Simulation summary

Calculations on beta-F3Y with DD-RSH-CAM with spin-orbit coupling yield a calculated DD-RSH-CAM minimum direct gap minus fundamental gap of 0.00 eV.

Calculations on As4B2BeSi in I-4, #82 with DD-RSH-CAM with spin-orbit coupling yield a calculated DD-RSH-CAM minimum direct gap minus fundamental gap of 0.22 eV.

Calculations on DyHfIN2 in P3m1, #156 with DD-RSH-CAM (remark: 4f levels left out) yield a calculated DD-RSH-CAM minimum direct gap minus fundamental gap of 1.14 eV.

With DD-RSH-CAM with spin-orbit coupling, we obtain for Cs2SnTe4 in Pnma, #62 a calculated DD-RSH-CAM minimum direct gap minus fundamental gap of 0.06 eV.